formula  case  method  remark  weakening of adsorption relative to the clean surface (positive if weaker) [eV]
HCOOH adsorbed on the (10-15) surface of ruthenium precovered with 1.2 dmpd per nm²  1.69 nm² cell, dmpd: 2,4-dimethylpentadienyl  r2SCAN+rVV10//rev-vdW-DF2  the same calculation in rev-vdW-DF2 missed its lab check on clean surfaces; an adsorbed state may be short-lived; the clean surface's cell may differ in width  0.14
atomic H adsorbed on Rh(211) precovered with 1.7 (EtCp) per nm²  1.78 nm² cell  RPBE//rev-vdW-DF2  the same calculation in rev-vdW-DF2 missed its lab check on clean surfaces; the clean surface's cell may differ in width  0.09